Ge4Si3Sn (R3m), Al_Si defect (site 1 of 3), 1-in-12 replacement; DFT-PBE; density of states within about 0.4 eV of the Fermi energy: 0.092 states/eV per atom
GeLaSi (I-4m2); DFT-PBE (remark: without LO-TO splitting); ω_max(Γ): 357 cm-1
CdI2-type vanadium(IV) telluride, free-standing 2D crystal, 2-layer slab; PBE+D3(BJ); density of states within about 0.2 eV of the Fermi energy: 0.669 states/eV per atom; spin polarisation near the Fermi level: -8.55 %; largest single-site spin moment (m_max): 0.675 Bohr magnetons
2H-copper aluminum dioxide(11-20) (P63/mmc), 7.2 Å thick film; DFT-PBEsol; EA: 3.4 eV